{"compound": "A15 V3Si", "space_group": "Pm-3n", "system": "(211) surface", "method": "r²SCAN", "surface energy γ [J m-2]": 2.49}
{"compound": "monoclinic Gd3BiO3(31-2) surface", "space_group": "C2/m, monoclinic", "method": "r²SCAN", "surface energy γ [J m-2]": 0.73}
{"compound": "tetragonal HoIrSi3(100) surface", "space_group": "I4mm, tetragonal", "method": "r²SCAN", "surface energy γ [J m-2]": 1.33}
{"compound": "tetragonal GdCo4B4(110) surface", "space_group": "P42/nmc, tetragonal", "method": "r²SCAN", "surface energy γ [J m-2]": 2.30}